Calculated properties

crystal & symmetry & theory & remark & highest phonon wavenumber at q = 0 (without LO–TO splitting) [cm-1] \\
\hline
FePt4 & I4/m, No. 87 & MEAM (force field) & without LO-TO splitting & 187 \\
HfAuIn & I4/mmm, No. 139 & PET-OMat-S (machine-learned potential) & without LO-TO splitting & 174 \\
Y6PdBi2 & P-62m & PET-MAD-S 1.6 (machine-learned potential) & without LO-TO splitting & 165 \\
HgZn4STe4 & Imm2 & Stillinger-Weber (force field) & without LO-TO splitting & 411 \\